First-principles data

At the HSE06 ΔSCF on r2SCAN geometries level, the S_O–Lu_Hf center in monoclinic HfO₂ (charge -1, on the O site with 3 Hf at 2.04 to 2.14 Å, atom: Hf with 6 O at 2.05 to 2.28 Å and 1 S at 2.37 Å, 2.4 Å from the defect) (remark: such values missed their lab check, which had only other elements; the frozen core may make Hf's shifts 10 to 20% too large) shows a Hf 4f core-electron binding energy shift (ΔCEBE) relative to the pristine lattice of -0.48 eV.

According to hybrid DFT (HSE06), an Ge-for-Ga substitution at a Ga dangling bond with three N back-bonds near the interface of SiO₂ on polar GaN surfaces (depth 0.6 Å in the GaN, Ga-polar (0001) face against SiO₂, interface 1) (remark: one site in one model; one charge is only metastable; the carrier is trapped on other atoms nearby; this method missed its lab check) has a Fermi level position above the GaN VBM where the stable charge state changes between 0 and -1 of 3.49 eV and a Fermi level position above the GaN VBM where the stable charge state changes between -1 and -2 of 4.09 eV.

At the r2SCAN on r2SCAN+rVV10 geometries level, a surface Ga atom (bonded to 3 O, and to N of the adsorbate; 1.1 Å below the adsorbate-free surface's top heavy atom) beside intact adsorbed SiH2(NEt2)2 on OH-terminated amorphous InGaZnO₄ (6.9 OH nm⁻²) (coverage = 0.43/nm2) (remark: one small patch, and a learned potential made the glass; the surface is metastable, as it has a lower form; at best metastable, as a reacted form is lower; a bond of the surface opens) shows a Bader effective charge of gallium in the ground state of 1.84 e and a Bader charge of Ga with the core hole (hole charge included) of 2.21 e.

At the hybrid DFT (HSE06) level, the V_Ge–Sb_Ge center in Ge (at the measured lattice, charge -2, spin 1/2, about Cs symmetry, nucleus: Ge with 4 Ge at 2.46 to 2.52 Å, 4.46 Å from the atom with the most spin, mean of 2 alike) (remark: probably depends on the cell's size) shows a spin-up minus spin-down electron count in the atom's Voronoi cell of 0.012 electrons, a PAW-sphere s spin population of the atom of 0.002 electrons and a spin-up minus spin-down p occupation in the atom's PAW sphere of 0.007 electrons.

According to DFT (PBEsol), the band of the bend of OH bonded to Si (one mode per cell) at the reacting site after the step O-HfCl(OH)2* + H2O → O-Hf(OH)3* + HCl (earlier: HfCl4 binds at O-H and loses Cl as HCl, then H2O replaces the grafted group's Cl with OH, releasing HCl (twice)) on α-cristobalite SiO2(101) with 4.9 single silanols per nm² (1.6 nm² cell) (remark: not checked against measurements; the product may have lower forms; rough, from few k-points) has an in-plane IR intensity per cell (x + y) of 42 km/mol.

According to rev-vdW-DF2, an ordered monolayer of the carboxylic acid C8H8O2 (R-COOH → RCOO* + ½ H2, R = benzyl) on clean W(110) (4.72 molecules per square nanometre, with 2 in the computational cell) (remark: this kind of calculation missed its lab check; such tilts were far too large; a carboxylate has bent over, and binds through its carbon too) has an average tail tilt angle from the surface normal of 37 deg.

At the HSE06 on r2SCAN geometries level, a Ga atom (bonded to 4 O; to 5 O without the defect; 2.49 Å from the defect) at an O vacancy holding two H (charge +2; as one H on metal and a hydroxyl; the missing O was bonded to 3 Ga; nearest metals Ga at 1.8 Å, Ga at 2.1 Å, Ga at 2.1 Å, Ga at 3.1 Å and Ga at 3.6 Å) in a-In-Ga-O (cation ratio In:Ga = 1:5) (remark: such values missed their lab check; a learned potential made the glass) shows a quadrupole interaction constant C_Q of the ⁷¹Ga nucleus of 23.8 MHz.

At the DFT (r2SCAN) level, interstitial carbon near the interface between nitrided SiO₂ and 4H-SiC(112̄0) (0.9 Å into the amorphous SiO2 from interface 2, bonded to 1 N at charge +2, bonded to 1 H + 1 O + 2 Si at charge -2, Fermi level at the VBM of 4H-SiC, against graphite) (remark: one site in one model; the defect moves or rebonds away from this site; not checked against measurements) shows an E_f (q = -1) of 6.81 eV.